First-principles data

compound	symmetry	functional	density of states within about 0.4 eV of the Fermi energy [states/eV per atom]
Ti$_2$HfZrRh$_{12}$	I4/mmm	DFT-PBEsol	0.907
TaGe$_2$	Pnma	DFT-HSE06	0.365